Calculations on MgZnSc4O8 (F-43m, cubic) (-1.2% uniaxial strain along [001]) with rigid-ion Morse (force field) yield an energy relative to the unstrained cell of 0.836 meV/atom and a uniaxial stress, positive in tension of -1.841 GPa.

Calculations on rhombohedral BiAlO3 (R3c, rhombohedral) (-2% biaxial strain in the (0001) plane) with PBE yield an energy relative to the unstrained cell of 11.38 meV/atom and a mean in-plane stress, positive in tension of -8.205 GPa.

With PBEsol, we obtain for BaSrMo2O6 (P4/mmm, tetragonal) (-3.6% biaxial strain in the (001) plane, other dimensions held) (remark: doubtful) an energy relative to the unstrained cell of 59.52 meV/atom.

With PW91, we obtain for MgZn3O4 (Cm, monoclinic) (+1% uniaxial strain along [001]) an energy relative to the unstrained cell of 0.310 meV/atom and a uniaxial stress, positive in tension of 0.981 GPa.

Calculations on Sc3Al2N5 (I4/mmm, tetragonal) (+1.12% shear strain between [110] and [001]) with CHGNet 0.3.0 (machine-learned potential) yield an energy relative to the unstrained cell of -0.373 meV/atom and a shear stress of 0.808 GPa.

Calculations on ZrTa5C6 (P2/m) (-1% biaxial strain in the (001) plane) with PET-OMAD-S (machine-learned potential) yield an energy relative to the unstrained cell of 3.145 meV/atom and a mean in-plane stress, positive in tension of -4.497 GPa.

With LDA, we obtain for BaSnS2 (P21/c, monoclinic) (+3% biaxial strain in the (010) plane, other dimensions held) (remark: doubtful) an energy relative to the unstrained cell of 13.99 meV/atom.

With PBEsol, we obtain for HgZn2SeTe2 (P3m1) (+4.5% biaxial strain in the (10-10) plane, other dimensions held) an energy relative to the unstrained cell of 36.56 meV/atom and a mean in-plane stress, positive in tension of 4.225 GPa.

With PET-OMat-S (machine-learned potential), we obtain for BaSrFeBiO6 (F-43m, cubic) (+1% uniaxial strain along [110], other dimensions held) (remark: not the ground state) an energy relative to the unstrained cell of 0.930 meV/atom and a uniaxial stress, positive in tension of 2.043 GPa.

With CHGNet 0.3.0 (machine-learned potential), we obtain for Mn6AlGaC2 (Fm-3m, cubic) (-1.6% uniaxial strain along [111]) an energy relative to the unstrained cell of 0.573 meV/atom and a uniaxial stress, positive in tension of -0.967 GPa.

Calculations on TiS2 (P-3m1) (+3% biaxial strain in the (0001) plane) with optB88-vdW yield an energy relative to the unstrained cell of 16.22 meV/atom and a mean in-plane stress, positive in tension of 4.487 GPa.

Calculations on CdS (P63mc) (+1.5% uniaxial strain along [0001]) with MACE-MPA-0 (machine-learned potential) yield an energy relative to the unstrained cell of 1.173 meV/atom and a uniaxial stress, positive in tension of 0.963 GPa.

With PBE, we obtain for LuLaIr6B4 (P6/mmm) (+1.5% uniaxial strain along [0001]) (remark: doubtful) an energy relative to the unstrained cell of 2.427 meV/atom.

With MACE-MPA-0+D3(BJ) (machine-learned potential), we obtain for Ga3AsSb2 (I-4m2, tetragonal) (-1.2% uniaxial strain along [001]) an energy relative to the unstrained cell of 0.505 meV/atom and a uniaxial stress, positive in tension of -0.498 GPa.

Calculations on CaB2PtO6 (R-3) (+1% biaxial strain in the (10-10) plane) with SCAN yield an energy relative to the unstrained cell of 1.439 meV/atom and a mean in-plane stress, positive in tension of 2.213 GPa.

Calculations on GeSi2O6 (C2) (+3% shear strain between [100] and [010]) with PBE yield an energy relative to the unstrained cell of 1.157 meV/atom and a shear stress of 0.879 GPa.

Calculations on BaPbSn2O6 (Amm2, orthorhombic) (+2% biaxial strain in the (001) plane) with optB88-vdW yield an energy relative to the unstrained cell of 9.264 meV/atom and a mean in-plane stress, positive in tension of 4.787 GPa.

Calculations on a sheet of AsSbSTe2 (+3% biaxial strain in its plane) with PET-MAD-S 1.6 (machine-learned potential) yield an energy relative to the unstrained cell of 12.74 meV/atom and a mean in-plane stress, positive in tension of 2.289 N/m.

With LAK, we obtain for wurtzite InN (P63mc) (+1.5% uniaxial strain along [1-100]) an energy relative to the unstrained cell of 1.761 meV/atom and a uniaxial stress, positive in tension of 2.435 GPa.

Calculations on a free-standing 2D crystal of HfZrS2Se2 (+1% biaxial strain in its plane) with PBEsol yield an energy relative to the unstrained cell of 2.206 meV/atom and a mean in-plane stress, positive in tension of 0.889 N/m.

Calculations on ZnSe (+2% biaxial strain in the (111) plane) with PBE+D3(BJ) yield an energy relative to the unstrained cell of 6.466 meV/atom and a mean in-plane stress, positive in tension of 2.436 GPa.

Calculations on Lu2Zn17 (R-3m, rhombohedral) (+1.6% biaxial strain in the (0001) plane) with PET-OMAD-S (machine-learned potential) yield an energy relative to the unstrained cell of 4.037 meV/atom and a mean in-plane stress, positive in tension of 2.626 GPa.

With PET-OMat-S (machine-learned potential), we obtain for CoPtPdNi (Pm, monoclinic) (-0.5% biaxial strain in the (001) plane) an energy relative to the unstrained cell of 0.499 meV/atom and a mean in-plane stress, positive in tension of -1.219 GPa.

With PET-OMAD-S (machine-learned potential), we obtain for ZrCd2 (I4/mmm) (+3% biaxial strain in the (001) plane) an energy relative to the unstrained cell of 7.936 meV/atom and a mean in-plane stress, positive in tension of 1.978 GPa.